9R-BaRuO3 (space group R-3m), Pb substituting for Ru (site 2 of 2), 1 in 6; DFT (PBEsol); substitution energy: 1.63 eV
SrZn$_{2}$Sn$_{2}$ (space group P2$_{1}$/m); MS0; DOS near E$_{F}$ (about ±0.2 eV): 0.240 states/eV per atom
TlNO2 (space group P3121), (10-10) surface, 6.4 Å film; HSE12s; theoretical minimum direct band gap: 3.500 eV
Ti$_{3}$RuPd$_{4}$ (space group P4/mmm); r2SCAN meta-GGA; unit-cell parameter a: 3.182 Å; unit-cell edge length c: 11.87 Å
Hf$_{6}$VBi$_{2}$ (space group P31m), $\mathrm{Sn_{Bi}}$ center, on 1 of 6 sublattice sites; r2SCAN meta-GGA; substitution energy: -0.51 eV
CdI2-type VBr$_{2}$ (space group P$\bar{3}$m1); HISS (remark: not the ground state); magnetic moment: 1.00 μB/atom
KLiS (space group P4/nmm), (100) face, 4.3-Å-thick slab; DFT-LDA; E$_{vac}$ − E$_{CBM}$: 1.46 eV
ZrTeS4, Nb substituting for Te in a sheet, 1 in 6; HSEsol (remark: doubtful); ionization potential: 6.00 eV
In$_{2}$Al$_{2}$P$_{3}$Sb (space group Cm); r2SCAN meta-GGA; unit-cell parameter a: 7.127 Å; b lattice parameter: 4.116 Å; unit-cell edge length c: 13.85 Å; D$_{calc}$: 4.133 g/cm3; mean nearest-neighbor separation: 2.482 Å; mean nearest-neighbour (NN) distance of antimony for a coordination number of 4: 2.688 Å
CsAgTeCl$_{6}$ (space group P312), (11$\bar{2}$0) face, 10.4-Å-thick slab; r2SCAN meta-GGA; ionization potential: 6.43 eV
PdAu3Ag5Sn3 (space group P3m1), neutral Pd vacancy, 48-atom cell, from the pure elements; r2SCAN meta-GGA; E$_{form}$: 1.03 eV
infinite-layer CaCuO$_{2}$, $\mathrm{F_{O}}$ center, on 1 of 16 sublattice sites; DFT-LDA; DOS near E$_{F}$ (about ±0.4 eV): 0.163 states/eV per atom
Y6In2NO (space group Fm-3m); HISS; DOS near E$_{F}$ (about ±0.4 eV): 0.419 states/eV per atom; G$_{VRH}$: 67.07 GPa; Young's modulus E in the Hill approximation: 162.0 GPa; c$_{11}$: 178.0 GPa; c$_{12}$: 49.37 GPa; c$_{44}$: 68.97 GPa
ScAlGe, slab model of the (100) surface, thickness: approx. 8 Å, indexing: ordered cell; WC; DOS near E$_{F}$ (about ±0.2 eV): 0.514 states/eV per atom
Na$_{2}$Sb$_{2}$SeS$_{3}$ (space group Pm); r2SCAN meta-GGA; mean atomic volume: 23.8 Å3/atom
Cs$_{5}$CuSb$_{2}$ (space group R$\bar{3}$m), (11$\bar{2}$0) face, 6.3-Å-thick slab; DFT-LDA; theoretical VBM–CBM gap: 0.61 eV
AcCdPO (space group P4/nmm); DFT (PBEsol); directionally averaged hole effective mass (harmonic mean): 0.312 m_e
FrCuCl$_{3}$ (space group C2/c), neutral $\mathrm{v_{Fr}}$ center, 30-atom host supercell; AM05+U (remark: doubtful: the moment doesn't fit the electron count, so bands are partly filled on this k-mesh); net spin magnetisation per cell: 6.738 Bohr magnetons; maximum spin magnetic moment on a single atom: 0.591 Bohr magnetons
Cs$_{2}$AcYS$_{4}$ (space group P2/m), $\mathrm{Br_{S}}$ center (next to 2 Ac and 1 Y), on 1 of 16 sublattice sites; SevenNet-l3i5+D3(BJ) (machine-learned potential); substitution energy: -0.46 eV
ScTa$_{2}$Ga$_{4}$, slab model of the (101) surface, thickness: approx. 13 Å, indexing: ordered cell; rMS-RPBEl; DOS near E$_{F}$ (about ±0.2 eV): 0.568 states/eV per atom
CdZn$_{7}$S$_{7}$Se (space group P3m1), neutral $\mathrm{v_{S}}$ center (site 4 of 7), 48-atom simulation cell, with respect to the elemental phases; mBEEF (remark: doubtful: it includes the strain energy of another functional's geometry); E$_{form}$: 4.23 eV
Ta$_{3}$C$_{2}$ (space group R$\bar{3}$m), (11$\bar{2}$0) face, 9.4-Å-thick slab; HSE06 hybrid DFT; theoretical VBM–CBM gap: 0.00 eV
HgMgSeTe (space group R3m); r2SCAN meta-GGA; unit-cell parameter a: 4.478 Å; unit-cell edge length c: 21.66 Å
Cd$_{6}$S$_{2}$Se$_{3}$Te (space group P3m1), neutral $\mathrm{v_{Cd}}$ center (site 6 of 6), 48-atom host supercell; HSE06 hybrid DFT; theoretical gap between the highest occupied and lowest unoccupied levels: 0.000 eV
Zr5In3 (space group Fmmm), (110) surface, 7.6 Å film; DFT (PBEsol); theoretical VBM–CBM gap: 0.00 eV
La$_{2}$C$_{2}$N$_{4}$O (space group C2/c), $\mathrm{Br_{O}}$ center, on 1 of 6 sublattice sites; r2SCAN+D3(BJ)-ATM; net spin magnetisation per cell: 1 Bohr magnetons; maximum spin magnetic moment on a single atom: 0.091 Bohr magnetons
SrRuAgP (space group P4/nmm), (100) face, 7.9-Å-thick slab; DFT (PBEsol); DOS near E$_{F}$ (about ±0.2 eV): 0.633 states/eV per atom
SrCaBi6 (space group P4/mmm), In substituting for Bi (next to 8 Bi and 4 Sr), 1 in 24; AM05 (remark: doubtful: it includes the strain energy of another functional's geometry); substitution energy: 0.05 eV
AuSn$_{2}$Sb (space group R$\bar{3}$m); HSEsol; DOS near E$_{F}$ (about ±0.2 eV): 0.353 states/eV per atom; mean carrier speed at the Fermi energy: 11.54 10⁵ m/s
fluorite-type PtSn$_{2}$, $\mathrm{Ni_{Pt}}$ center, on 1 of 8 sublattice sites; HSE06 hybrid DFT; DOS near E$_{F}$ (about ±0.4 eV): 0.299 states/eV per atom
Ruddlesden-Popper Ba$_{2}$ZrO$_{4}$, $\mathrm{W_{Zr}}$ center, on 1 of 5 sublattice sites; r2SCAN+D3(BJ) (remark: doubtful: differences from other cells or methods may come from unequal k-meshes, smearings or other settings); maximum spin magnetic moment on a single atom: 0.923 Bohr magnetons
4H-Ag (space group P6$_{3}$/mmc); MS-PBEl; DOS near E$_{F}$ (about ±0.2 eV): 0.274 states/eV per atom; mean carrier speed at the Fermi energy: 13.68 10⁵ m/s